Within PBEsol, HfCoSi [Pnma] (+2.4% biaxial strain in the (001) plane) is found to have a volume per atom of 14.4 Å³ per atom.